Computed values

* Ti4Pd (I4/mmm, no. 139): r2SCAN average volume per atom 16.5 Å³ per atom
* Ba2Au5Sb3 (P-4m2, no. 115): PET-OMat-S (machine-learned potential) average volume per atom 28.2 Å³ per atom
* Ga6PSb4As (C2, no. 5): PBEsol average volume per atom 25.9 Å³ per atom
* ordered Ta0.75Nb0.25Pd2 (Immm, no. 71): PET-OMAD-S (machine-learned potential) average volume per atom 15.5 Å³ per atom